CsRbK2BeAs2 (R3m) / HISS / vL (polycrystal) 2.779 km s⁻¹ / isotropic aggregate VS 1.293 km s⁻¹ / elastic-constant Debye temperature TD 128.8 K
ZrSn2S4Se2 (P3m1), -1.5% uniaxial strain along [11-20] / r2SCAN+D3(BJ) / min. optical phonon freq. at Γ (imag. as negative) 20.84 cm^-1